DFT results

At the DFT (PBE) level, the (10$\bar{1}$1) face of corundum (Al$_2$O$_3$) (4.0-Å-thick slab) shows a CBM depth below vacuum of 3.63 eV. When Al2O3 (phase not stated) is measured, the electron affinity is 1 eV.

According to DFT (LDA), CuLaOSe (100) (P4/nmm, no. 129) (8.0-Å-thick slab) (remark: doubtful: it includes the strain energy of another functional's geometry) has a surface energy σ of 0.87 J m-2.

According to DFT (r2SCAN), the (111) face of cubic diamond (C) (12.3 Å thick hydrogen-passivated film) has a valence band maximum below the vacuum level of 3.58 eV.

According to WC, a neutral C-on-Si antisite in SiC (Imm2) (under +2.25% of biaxial strain in the (110) plane, 32-atom cell, Si-rich) (remark: doubtful: it includes the strain energy of another functional's geometry) has a defect formation energy of 4.38 eV.

According to hybrid DFT (HSE06), the (11-20) surface of Mg2AsI (R3m) (8.8 Å film) has a valence band maximum below the vacuum level of 5.54 eV.

According to DFT (PBE), neutral $\mathrm{Al_{Co}}$ in AlCo (P2$_1$3, no. 198) (cell size N$_{atoms}$ = 32) has a mean radial shift ⟨Δr⟩ of the defect's first neighbours (negative if inward) of 0.038 Å and a largest displacement of a host atom of 0.148 Å.

According to DFT (LDA), In$_3$As$_2$Sb (11$\bar{2}$0) (P3m1, no. 156) (8.8-Å-thick slab) has a valence band maximum below the vacuum level of 4.89 eV.

At the DFT (PBEsol) level, Cd$_2$AsCl (R3m, no. 160) shows a bulk modulus B$_0$ of 33 GPa.

According to DFT (r2SCAN), 1H-AlCaSi (11$\bar{2}$0) (10.5-Å-thick slab) has a workfunction of 4.24 eV.

At the PBE+rVV10L level, Co2P (Pnma) (remark: doubtful) shows a density of electronic states g(E) within roughly 0.4 eV on either side of the Fermi level of 0.928 states/eV per atom.

According to DFT (LDA), neutral $\mathrm{Vac_{S}}$ in Ge$_2$STe (Pm, no. 6) (32-atom cell, chemical potentials of the pure elements) has a defect formation energy of 2.05 eV.

According to DFT (LDA), the (100) surface of MoGeSi (Pmn21) (10.1 Å film) has an average nearest-neighbor distance of 2.495 Å, a slab thickness between the outermost nuclei of 8.583 Å and a smallest interatomic separation of 2.437 Å.